Computed values

metal-ferroelectric-metal stack of (001)-oriented P4mm BaTiO3 and Al(001) electrodes at zero bias, 17 cation planes thick, ending in BaO, fcc Al strained to fit the film, started as one domain, polarity named as it started, at the interface that the polarization points toward
functional: r2SCAN+rVV10
remark: not checked against measurements; the film split into two opposed domains, so its polarization and field are only means; an electrode reconstructed
areal density of contacts from the film's O to the electrode's Al: 6.4 per nm²
shortest length of contacts from the film's O to the electrode's Al: 1.78 Å
mean length of contacts from the film's O to the electrode's Al: 1.78 Å
areal density of contacts from the film's Ba to the electrode's Al: 31.8 per nm²
shortest length of contacts from the film's Ba to the electrode's Al: 3.32 Å
mean length of contacts from the film's Ba to the electrode's Al: 3.57 Å

RuAl/Zn0.67Mg0.33O/RuAl stack in short circuit ((0001)-oriented wurtzite film, Al-terminated (001) electrodes), 8 cation planes thick, ordered alloy with zigzag chains of the rarer cation, CsCl-type RuAl strained to fit the film, abrupt single-domain model, at the interface that the polarization points toward
functional: r2SCAN+rVV10
remark: not checked against measurements; the electrode is strained by up to 5.9%; the film reconstructed here
areal density of contacts from the film's O to the electrode's Al: 2.4 per nm²
shortest length of contacts from the film's O to the electrode's Al: 1.86 Å
mean length of contacts from the film's O to the electrode's Al: 1.87 Å
areal density of contacts from the film's Zn to the electrode's Al: 13.5 per nm²
shortest length of contacts from the film's Zn to the electrode's Al: 2.55 Å
mean length of contacts from the film's Zn to the electrode's Al: 2.75 Å